Calculated properties

C15 ScAl2 (space group Fd-3m), -1.5% uniaxial strain along [111] by PBE → D(E) averaged from about 0.2 eV below to about 0.2 eV above EF 0.607 states/eV per atom, total energy per atom referenced to zero strain 2.070 meV atom⁻¹, stress along the uniaxial loading direction (positive for tension) -2.457 GPa